First-principles data

Compound; Symmetry; System; Functional; Remark; Result; experiment
wurtzite MgSe; -; -; GW (G0W0 from r2SCAN); -; calculated bandgap 4.32 eV; MgSe (zincblende, F-43m): band gap = 4.0 eV
Sn4SSeTe2; Pmm2; -; PET-MAD-S 1.6 (machine-learned potential); without LO-TO splitting; highest optical phonon frequency at Γ 183 cm-1; -
ZrGe4SiN8; R3m; -; mBJ; -; calculated Eg (direct) 2.436 eV; -
K2CdSnS4; I-4; -; mBEEF; -; effective mass of electrons 0.45 mₑ; -
ScSn; Cmcm; -; BEEF-vdW; -; min. optical phonon freq. at Γ (imag. as negative) 66.02 cm-1; -
GeHfO4; P2_1/c; -; PBEsol; without LO-TO splitting; highest optical phonon frequency at Γ 789 cm-1; -
Tl3VSe4; I-43m; +3% (111) biaxial strain; r2SCAN; -; low-frequency dielectric constant 23.0; -
LaTlSe2; R-3m; -; r2SCAN; -; "a 4.417 Å; c lattice constant 23.00 Å; theoretical density 6.423 g/cm^3; average nearest-neighbor distance 3.113 Å; average distance from La to its 6 nearest neighbors 3.027 Å"; -
In2GaNSb2; P3m1; +1.5% (11-20) biaxial strain; HSEsol; -; calculated bandgap 0.00 eV; -
zinc-blende BeTe; -; -1.5% axial strain in the [110] direction; PBEsol+D3(BJ)+SOC; -; V/N 21.1 Å^3/atom; -
ZrV3C4; Pm-3m; at the lattice parameters of TaV3C4; r2SCAN-L; -; density of electronic states g(E) within roughly 0.2 eV on either side of the Fermi level 0.547 states/eV per atom; -
TaPt; P4/mmm; -; EAM (force field); doubtful: it relaxed to a cell whose proportions differ from the given one's by over 8%; V/N 16.6 Å^3/atom; -